Computed values

Q: What does PET-OMAD-S (machine-learned potential) give for orthorhombic palladium diantimonide (PdSb2) (Pnnm, #58) (-1.2% axial strain in the [010] direction)?
A: The ΔE vs. the undeformed cell is 1.234 meV/atom and the longitudinal stress in uniaxial tension (+) or compression (−) is -1.384 GPa.